Simulation summary

Formula & System & Method & Remark & Result \\
\hline
SiO2(101) (α-cristobalite, 4.9 NH2/nm²) & reaction N-H* + Zr(NMe2)4 → N-Zr(NMe2)3* + HNMe2 (first ligand exchange), A = 1.63 nm² per surface cell & r2SCAN+rVV10 & the surface is metastable, as it has a lower form & net charge of the reacting H atom from Bader analysis of the transition state 0.49 e; net charge of the reacting Zr atom from Bader analysis of the transition state 2.39 e \\
amorphous HfO2 with 6.7 OH/nm² & reaction C5H13O3Si* + H* → C5H14O3Si at a full inhibitor layer of trimethoxy(propyl)silane (bound by Si(nPr)(OMe)3 + H* → SiC5H13O2* + CH4O; 2.5 per nm²), A = 1.19 nm² per cell & r2SCAN+rVV10 & one patch of a glass that a learned potential made & qB(reacting H, TS) from Bader charge analysis 0.61 e \\
amorphous Si3N4 with 4.3×10¹⁴ cm⁻² NH2 and 4.3×10¹⁴ cm⁻² NH & reaction N-H* + Ti(NMe2)4 → N-Ti(NMe2)3* + HNMe2 (Ti(NMe2)4 = tetrakis(dimethylamido)titanium), A = 1.16 nm² per cell & r2SCAN+rVV10 & one patch of a glass that a learned potential made; the slab has a lower form & qB(reacting H, TS) from Bader charge analysis 0.48 e; qB(reacting Ti, TS) from Bader charge analysis 2.08 e \\
amorphous TiO2 with 4.1 OH/nm² & reaction C5H13O3Si* + H* → C5H14O3Si at a full inhibitor layer of trimethoxy(propyl)silane (bound by Si(nPr)(OMe)3 + H* → SiC5H13O2* + CH4O; 2.0 per nm²), A = 1.46 nm² per cell & r2SCAN+rVV10 & one patch of a glass that a learned potential made & qB(reacting H, TS) from Bader charge analysis 0.65 e \\